DFT results

compound & symmetry & case & functional & remark & result \\
\hline
Au$_{4}$In$_{3}$Y$_{2}$ & #164 & - & DFT-HSE06 & - & density of states within about 0.2 eV of the Fermi level 0.284 states/eV per atom \\
InMnNb$_{2}$ & #123 & -1.5% biaxial strain in the (001) plane & DFT-HSE06 & - & density of states within about 0.2 eV of the Fermi level 0.386 states/eV per atom; mean Fermi velocity 6.264 10⁵ m/s \\
tungsten & #223 & -1.5% uniaxial strain along [110] & DFT-HSE06 & doubtful & density of states within about 0.2 eV of the Fermi level 0.166 states/eV per atom \\
CInMoTi & #186 & - & HISS & - & density of states within about 0.2 eV of the Fermi level 0.289 states/eV per atom \\
Ru8Cu & I4/mmm & - & DFT-r2SCAN & - & density of states within about 0.2 eV of the Fermi level 0.856 states/eV per atom; shear modulus (Hill average) 172.6 GPa; Young's modulus (Hill average) 434.6 GPa; elastic constant C11 535.0 GPa; elastic constant C12 153.8 GPa; elastic constant C13 211.4 GPa \\
VReSe4 & Cm & at 4 GPa & r²SCAN+D3(BJ) & - & density of states within about 0.2 eV of the Fermi level 0.334 states/eV per atom \\
Hf$_{2}$Ir$_{3}$Ni$_{3}$ & #47 & - & DFT (LDA) & - & density of states within about 0.2 eV of the Fermi level 0.869 states/eV per atom \\
YGe3 & Cmcm & -1% biaxial strain in the (100) plane & DFT-PBEsol & - & density of states within about 0.2 eV of the Fermi level 0.327 states/eV per atom; energy relative to the unstrained cell 1.919 meV/atom; mean in-plane stress, positive in tension -1.571 GPa \\
Nb$_{5}$Ni & #65 & +2% uniaxial strain along [001] & SOGGA & - & density of states within about 0.2 eV of the Fermi level 1.033 states/eV per atom \\
TaW$_{2}$ & #227 & - & WC & - & density of states within about 0.2 eV of the Fermi level 0.940 states/eV per atom \\
LaGe3 & P63/mmc & - & LDA (VWN) & doubtful & density of states within about 0.2 eV of the Fermi level 0.377 states/eV per atom \\
FeNi$_{4}$SnZn$_{2}$ & #123 & - & DFT (LDA) & not the ground state & density of states within about 0.2 eV of the Fermi level 0.740 states/eV per atom; spin polarisation near the Fermi level -42.53 %; shear modulus (Hill average) 39.22 GPa; Young's modulus (Hill average) 110.0 GPa; elastic constant C11 285.4 GPa; elastic constant C12 91.27 GPa \\